Calculated properties

At the r2SCAN on HSE06 geometries level, the Te–C complex (Te_Si–C_Si) in diamond cubic Si (charge +1, spin 1/2, about C3v symmetry, nucleus: Si with 1 C at 1.92 Å and 3 Si at 2.36 to 2.41 Å, 1.92 Å from the atom with the most spin, mean of 3 alike) (remark: sensitive to the k-mesh; rough, as it's sensitive to the k-mesh; the isotropic part lacks core polarization) shows a Si-29 contact hyperfine constant of 23.0 MHz and an axial component b of the ²⁹Si hyperfine tensor (A∥ = a + 2b) of 0.80 MHz. At the HISS level, an N-vacancy–2F complex near the interface of a HfO2 overlayer on GaN(0001) (d = 1.5 Å into GaN, interface 1: Ga-polar GaN(0001)/HfO2) (remark: one site in one model; includes a wider rearrangement of the stack; the same calculation in HSE06 missed its lab check) shows an E(+1/-1) − E_V, with E_V of GaN of 3.98 eV. At the r2SCAN+rVV10 level, Si-for-Sn substitution in a freestanding monolayer of SnO (remark: an unsure charge correction; such values missed their lab check) shows a (+2/+1) level relative to the valence band maximum of 1.17 eV, a (+2/+1) level's depth below the conduction band minimum of 2.24 eV and an ε(+2/+1) vs. vacuum of -4.68 eV. According to r2SCAN + harmonic transition-state theory, H interstitial migration in NbB2 (P6/mmm, No. 191) (tunnelling ignored, direction of most rapid transport, along the (001) planes) (remark: not checked against measurements; the real crystal is probably full of vacancies, unlike this ideal one; most of the impurity would be trapped at vacancies, so a measured diffusivity would be lower) has a log10 diffusivity (m²/s, T = 100 °C) of -11.9, a log10 diffusivity (m²/s, T = 400 °C) of -9.6, a log10 diffusivity (m²/s, T = 800 °C) of -8.5, an apparent activation energy of the diffusion coefficient at 400 °C of 0.40 eV and a log10 of the diffusion pre-exponential factor D_0 (m²/s) at 400 °C of -6.6.